Computed values

- clean (111) surface of Cu<sub>2</sub>O, C atom (bonded to H and 2 C; one of 5 alike) of intact adsorbed aniline, coverage 0.81 per nm²: r2SCAN+rVV10 (remark: another termination may be more stable; the surface is metastable, as it has a lower form; includes a rearrangement of the slab) bond length d(C-H) 1.08 Å, C–C bond length 1.39 Å, height z (z = 0 at the top heavy atom of the adsorbate-free surface) 2.5 Å
- Si0.5Ge0.5(100)-(2×1), with one H on each dimer atom, C atom (in C2H6In; bonded to 3 H and In; one of 2 alike) of the adsorbed product of the step Si-H* + InMe3 → Si-InMe2* + CH4, coverage 0.82 per nm²: r2SCAN+rVV10 (remark: one random arrangement of the alloy; the product may have lower forms) bond length d(C-H) 1.09 Å, bond length d(C-In) 2.17 Å, height z (z = 0 at the top heavy atom of the adsorbate-free surface) 2.7 Å
- adsorbate-free β-Si<sub>3</sub>N<sub>4</sub>(0001), C atom (in C2H5Ga; bonded to 2 H, C and Ga) of reacted GaEt3 (split into C2H5Ga (on N) and 2 × C2H5 (on Si)), coverage 0.67 per nm²: r2SCAN+rVV10 (remark: the surface is metastable, as it has a lower form; other products may be lower) bond length d(C-H) 1.09 Å, C–C bond length 1.51 Å, bond length d(C-Ga) 2.00 Å, height z (z = 0 at the top heavy atom of the adsorbate-free surface) 2.2 Å
- SiO<sub>2</sub>(101) (α-cristobalite, single SiOH: 4.9 nm⁻²), C atom (in C2H6ClO3Si; bonded to 3 H and Si) of the adsorbed product of the step O-SiMe2Cl* + O3 → O-SiMeCl(OOOMe)* (earlier: SiMe2Cl2 binds at O-H and loses Cl as HCl), coverage 0.61 per nm²: r2SCAN+rVV10 (remark: the product may have lower forms) bond length d(C-H) 1.09 Å, bond length d(C-Si) 1.83 Å, height z (z = 0 at the top heavy atom of the adsorbate-free surface) 1.6 Å
- Ir(111), with a quarter layer of O in fcc hollows (2×2), C atom (bonded to 3 H and Si; one of 2 alike) of intact adsorbed SiMe2Cl2, coverage 0.98 per nm²: r2SCAN+rVV10 (remark: at best metastable, as a reacted form is lower) bond length d(C-H) 1.09 Å, bond length d(C-Si) 1.84 Å, height z (z = 0 at the top heavy atom of the adsorbate-free surface) 2.7 Å
- bare Mo(110), C atom (in C2H6FSi; bonded to 3 H and Si) of reacted SiMe3F (split into C2H6FSi (on Mo) and CH3 (on Mo)), coverage 0.89 per nm²: r2SCAN+rVV10 (remark: other products may be lower) bond length d(C-H) 1.09 Å, bond length d(C-Si) 1.88 Å, height z (z = 0 at the top heavy atom of the adsorbate-free surface) 3.9 Å
- bare W(110), C atom (in C8H21N2Si; bonded to 2 H, N and C; C-N 1.49 Å, C-C 1.51 Å) of reacted SiH2(NEt2)2 (split into C8H21N2Si (on W) and H (on W)), coverage 0.67 per nm²: r2SCAN+rVV10 (remark: other products may be lower) bond length d(C-H) 1.10 Å, height z (z = 0 at the top heavy atom of the adsorbate-free surface) 3.3 Å
- amorphous HfO<sub>2</sub> surface with F at an areal density of 6.7 atoms/nm², C atom (bonded to 3 H and C; one of 2 alike) of intact adsorbed ZnEt2, coverage 0.84 per nm²: r2SCAN+rVV10 (remark: one small patch, and a learned potential made the glass; the surface is metastable, as it has a lower form; a bond of the surface opens) bond length d(C-H) 1.09 Å, C–C bond length 1.53 Å, height z (z = 0 at the top heavy atom of the adsorbate-free surface) 0.6 Å
- clean In<sub>2</sub>O<sub>3</sub>(111) (bixbyite, space group Ia-3), C atom (bonded to 3 H and Si; C-Si 1.88 Å) of intact adsorbed SiMe2(NMe2)2, coverage 0.56 per nm²: r2SCAN+rVV10 bond length d(C-H) 1.09 Å, height z (z = 0 at the top heavy atom of the adsorbate-free surface) 3.7 Å
- bare m-ZrO<sub>2</sub>(001) surface, C atom (in C2H5O; bonded to 2 H, O and C) of reacted EtOH (split into C2H5O (on Zr) and H (on O)), coverage 0.93 per nm²: r2SCAN+rVV10 (remark: the surface is metastable, as it has a lower form; other products may be lower) bond length d(C-H) 1.10 Å, bond length d(C-O) 1.42 Å, C–C bond length 1.51 Å, height z (z = 0 at the top heavy atom of the adsorbate-free surface) 1.9 Å
- bare Si(111), with adatoms and rest atoms (2×2), C atom (in CH3; bonded to 3 H, and to Si of the surface) of reacted AlMe2Cl (split into CH3AlCl (on Si) and CH3 (on Si)), coverage 0.65 per nm²: r2SCAN+rVV10 (remark: the real surface's full reconstruction is left out; other products may be lower) bond length d(C-H) 1.09 Å, adsorbate–surface C–Si bond length 1.88 Å, height z (z = 0 at the top heavy atom of the adsorbate-free surface) 2.2 Å
- Ge(100)-(2×1), with one H on each dimer atom, C atom (in C2H5; bonded to 3 H and C) of the adsorbed product of the step Ge-H* + ZnEt2 → Ge-Et* + ZnHEt, coverage 0.78 per nm²: r2SCAN+rVV10 (remark: the product may have lower forms) bond length d(C-H) 1.09 Å, C–C bond length 1.52 Å, height z (z = 0 at the top heavy atom of the adsorbate-free surface) 1.9 Å
- clean hexagonal La<sub>2</sub>O<sub>3</sub>(0001), C atom (bonded to 3 H and Si; one of 2 alike) of intact adsorbed SiMe2(NMe2)2, coverage 0.83 per nm²: r2SCAN+rVV10 bond length d(C-H) 1.09 Å, bond length d(C-Si) 1.90 Å, height z (z = 0 at the top heavy atom of the adsorbate-free surface) 3.8 Å
- Ta<sub>2</sub>O<sub>5</sub> (amorphous, 4.7 surface OH per nm²), C atom (in C8H19N2Ta; bonded to 3 H and C; one of 5 alike) of the adsorbed product of the step O-H* + O-Ta(NtBu)(NEt2)2* → (O)2Ta(NtBu)(NEt2)* + HNEt2 (earlier: Ta(NtBu)(NEt2)3 binds at O-H and loses NEt2 as HNEt2), coverage 0.79 per nm²: r2SCAN+rVV10 (remark: one small patch, and a learned potential made the glass; the surface is metastable, as it has a lower form; the product may have lower forms) bond length d(C-H) 1.09 Å, C–C bond length 1.52 Å, height z (z = 0 at the top heavy atom of the adsorbate-free surface) 0.9 Å
- adsorbate-free Al(111), C atom (in CH3; bonded to 3 H, and to Al of the surface; one of 2 alike) of the adsorbed product of the step AlMe2* → AlMe* + Me* (earlier: AlMe3 monomer dissociates at its bond to Me), coverage 0.91 per nm²: r2SCAN+rVV10 (remark: the product may have lower forms) bond length d(C-H) 1.09 Å, adsorbate–surface C–Al bond length 2.01 Å, height z (z = 0 at the top heavy atom of the adsorbate-free surface) 2.6 Å
- adsorbate-free β-Ga<sub>2</sub>O<sub>3</sub>(010), C atom (in C6H18HfN3; bonded to 3 H and N; 2.4 Å above the adsorbate-free surface's top heavy atom) of the adsorbed product of the step Hf(NMe2)4 → Hf(NMe2)3* + NMe2*, coverage 0.73 per nm²: r2SCAN+rVV10 (remark: the surface is metastable, as it has a lower form; the product may have lower forms) bond length d(C-H) 1.09 Å, bond length d(C-N) 1.48 Å
- bare RuAl(110), C atom (bonded to H and 2 C, and to Al and Ru of the surface; one of 2 alike) of intact adsorbed RuCp2, coverage 1.00 per nm²: r2SCAN+rVV10 (remark: partly dissociated, with a bond stretched by over 18%; at best metastable, as a reacted form is lower) bond length d(C-H) 1.09 Å, length of the shortest carbon–carbon bond 1.45 Å, longest C–C bond length 1.55 Å, adsorbate–surface C–Al bond length 2.19 Å, adsorbate–surface C–Ru bond length 2.29 Å, height z (z = 0 at the top heavy atom of the adsorbate-free surface) 1.8 Å
- hydroxyl-covered (0001) face of alpha-Al<sub>2</sub>O<sub>3</sub> bearing 15.3 bridged OH groups per square nanometre, C atom (in C7H11NZr; bonded to H, 2 C and Zr; one of 5 alike) of the adsorbed product of the step O-H* + O-Zr(C5H5)(NMe2)2* → (O)2Zr(C5H5)(NMe2)* + HNMe2 (earlier: ZrCp(NMe2)3 binds at O-H and loses NMe2 as HNMe2), coverage 0.73 per nm²: r2SCAN+rVV10 (remark: the product may have lower forms) bond length d(C-H) 1.08 Å, C–C bond length 1.41 Å, bond length d(C-Zr) 2.76 Å, height z (z = 0 at the top heavy atom of the adsorbate-free surface) 2.7 Å
- clean (010)-oriented NiSi surface (Pnma convention, b shorter than a and c), C atom (bonded to 3 H and C; one of 6 alike) of intact adsorbed W(NtBu)2(NMe2)2, coverage 0.44 per nm²: r2SCAN+rVV10 (remark: the thin slab distorts; the surface is metastable, as it has a lower form; partly dissociated, with a bond stretched by over 18%) bond length d(C-H) 1.09 Å, C–C bond length 1.54 Å, height z (z = 0 at the top heavy atom of the adsorbate-free surface) 4.2 Å